Simulation summary

Q: What does r2SCAN+rVV10//rev-vdW-DF2 give for CH2NH(a) → CH2N(a) + H(a) on the Al-terminated (100) face of RuAl (remark: not checked against measurements)?
A: The energy change of the surface reaction, each species adsorbed on its own is 0.42 eV.

Q: What does rev-vdW-DF2 give for the reaction Mo((CH3)3CN)(NH3)* → Mo((CH3)3CN)(NH2)* + H* on Mo/N-terminated β-Mo2N(001) (remark: this method puts whole depositions too far uphill; the program warned about an electronic state)?
A: The energy change of the surface reaction, each species adsorbed on its own is -1.47 eV.

Q: What does optB88-vdW//rev-vdW-DF2 give for the *SiH3OCH(CH2N(CH3)2)(CH3) → *dmap + *SiH3 step on copper (111) (dmap: 1-dimethylamino-2-propoxide) (remark: not checked against measurements)?
A: The energy change of the surface reaction, each species adsorbed on its own is 0.00 eV.

Q: What does RPBE//rev-vdW-DF2 give for CH3C* → CH3* + C* on Ru(0001) (remark: not checked against measurements)?
A: The energy change of the surface reaction, each species adsorbed on its own is 0.54 eV.

Q: What does r2SCAN+rVV10//rev-vdW-DF2 give for the reaction Ti(N(CH3)2)2(Cp)* → Ti(N(CH3)2)(Cp)* + N(CH3)2* on Si-terminated C49-TiSi2(021) (axes a < c < b) (remark: this method puts whole depositions too far uphill)?
A: The energy change of the surface reaction, each species adsorbed on its own is -0.89 eV.

Q: What does r2SCAN+rVV10//rev-vdW-DF2 give for the reaction SiHCH2CHCH2* → CH2CHCH2* + SiH* on Ni-terminated δ-Ni2Si(100) (axes b < a < c) (remark: not checked against measurements)?
A: The energy change of the surface reaction, each species adsorbed on its own is 0.00 eV.

Task: estimate the RPBE//rev-vdW-DF2 result for the reaction MoHO2F* → MoO2F* + H* on Mo(110) (remark: this method puts whole depositions too far uphill).
Answer: energy change of the surface reaction, each species adsorbed on its own -0.21 eV

Q: What does rev-vdW-DF2 give for the reaction PCH3* → CH3* + P* on Al-terminated θ-CuAl2(001) (remark: not checked against measurements)?
A: The energy change of the surface reaction, each species adsorbed on its own is -0.45 eV.